Simulation summary

Calculations on one impact of a neutral 6.8 eV Xe atom on uncovered Pt(111) substrate (θi = 30° from the normal, impact parameters b1 = 1.24 Å and b2 = 1.32 Å (both top-layer Pt), Ts = 0 K) with r²SCAN molecular dynamics (remark: not checked against measurements; one trajectory, not a mean) yield a kinetic energy of the reflected Xe of 3.37 eV, a share of its energy that the reflected Xe keeps of 49.5 %, an exit angle of the reflected Xe (from the normal) of 58 degrees and a scattering angle of the reflected Xe (from its incident direction) of 92 degrees.

Calculations on the ionizing electron–RhH(CO)₄ collision producing RhH(CO)₃ + CO⁺ + 2e in the gas phase with ωB97M-V//ωB97X-D3(BJ) (remark: not checked against measurements) yield a thermochemical threshold energy at 0 K of 14.88 eV.